First-principles data

[r2SCAN+rVV10] Ba2Pd4BiSb3 (P-4m2): imaginary part of the interband dielectric function at 0.5 eV = 86, imaginary part of the interband dielectric function at 0.75 eV = 37, imaginary part of the interband dielectric function at 1 eV = 30, imaginary part of the interband dielectric function at 1.25 eV = 21, imaginary part of the interband dielectric function at 1.5 eV = 11, imaginary part of the interband dielectric function at 2 eV = 7.1
[r2SCAN] Al9Pd2Sr (P6/mmm): imaginary part of the interband dielectric function at 0.5 eV = 72, imaginary part of the interband dielectric function at 0.75 eV = 35, imaginary part of the interband dielectric function at 1 eV = 25, imaginary part of the interband dielectric function at 1.25 eV = 26, imaginary part of the interband dielectric function at 1.5 eV = 34, imaginary part of the interband dielectric function at 2 eV = 42
[r2SCAN] Co3MgSi7 (R-3c): imaginary part of the interband dielectric function at 3 eV = 21, imaginary part of the interband dielectric function at 5 eV = 18
[r2SCAN] NbYB3 (P2_1/m): imaginary part of the interband dielectric function at 0.5 eV = 37, imaginary part of the interband dielectric function at 0.75 eV = 34, imaginary part of the interband dielectric function at 1 eV = 31, imaginary part of the interband dielectric function at 1.25 eV = 26, imaginary part of the interband dielectric function at 1.5 eV = 24, imaginary part of the interband dielectric function at 2 eV = 20
[r2SCAN] Ga2In2Mg (P4/mbm): imaginary part of the interband dielectric function at 3 eV = 6.8, imaginary part of the interband dielectric function at 5 eV = 1.6
[r2SCAN] GaAg3Sr2Ge4 (P-4m2): imaginary part of the interband dielectric function at 3 eV = 13, imaginary part of the interband dielectric function at 5 eV = 6.1
[r2SCAN] Y3IrPtIn3 (P-6): imaginary part of the interband dielectric function at 0.5 eV = 82, imaginary part of the interband dielectric function at 0.75 eV = 55, imaginary part of the interband dielectric function at 1 eV = 45, imaginary part of the interband dielectric function at 1.25 eV = 29, imaginary part of the interband dielectric function at 1.5 eV = 25, imaginary part of the interband dielectric function at 2 eV = 17
[r2SCAN] TaCuAu2 (P4mm): imaginary part of the interband dielectric function at 3 eV = 12, imaginary part of the interband dielectric function at 5 eV = 7.3
[r2SCAN] Ga3AuCa (I4mm): imaginary part of the interband dielectric function at 3 eV = 17, imaginary part of the interband dielectric function at 5 eV = 5.0
[r2SCAN] Al7Cu16Ho6 (Fm-3m): imaginary part of the interband dielectric function at 3 eV = 9.9, imaginary part of the interband dielectric function at 5 eV = 7.2
[r2SCAN+rVV10] rock salt YbSe (Fm-3m): imaginary part of the interband dielectric function at 3 eV = 2.2, imaginary part of the interband dielectric function at 5 eV = 5.9
[r2SCAN] Au3Mn (P4/mmm): imaginary part of the interband dielectric function at 0.5 eV = 83, imaginary part of the interband dielectric function at 0.75 eV = 38, imaginary part of the interband dielectric function at 1 eV = 36, imaginary part of the interband dielectric function at 1.25 eV = 31, imaginary part of the interband dielectric function at 1.5 eV = 19, imaginary part of the interband dielectric function at 2 eV = 13